Simulation summary

Compound  Space group  Functional  Remark  Bulk over shear modulus  Longitudinal sound speed [km/s]  Transverse sound speed [km/s]  Mean sound speed [km/s]  Debye temperature [K]  Minimum lattice thermal conductivity [W/(m K)]
La₅Co₃  P1̄  r2SCAN meta-GGA  metallic, and in good metals electrons carry most of the heat  3.09  2.80  1.33  1.49  149  0.34
Sc₂NbCrC₃  Cmcm  r2SCAN meta-GGA  metallic, and in good metals electrons carry most of the heat  1.59  8.23  4.81  5.34  682  1.8
C₈H₆CrO₄  P1̄  r2SCAN+rVV10  -  2.33  3.15  1.65  1.84  247  0.73
C₆H₁₆N₆NiS₂  P1̄  r2SCAN+rVV10  -  1.84  3.97  2.23  2.48  354  1.1
KSn₂(PO₄)₃  R3̄c  r2SCAN meta-GGA  -  2.60  7.28  3.67  4.12  510  1.4
Ho₂Fe₂Si₂C  C2/m  r2SCAN meta-GGA  metallic, and in good metals electrons carry most of the heat  1.39  5.28  3.20  3.54  423  1.1
Sr2Pd2Bi  Immm  r2SCAN+rVV10  metallic, and in good metals electrons carry most of the heat  2.79  3.39  1.67  1.88  189  0.43
Sc₅AuZn₄  P4/mmm  r2SCAN meta-GGA  metallic, and in good metals electrons carry most of the heat  1.73  5.05  2.89  3.21  360  0.86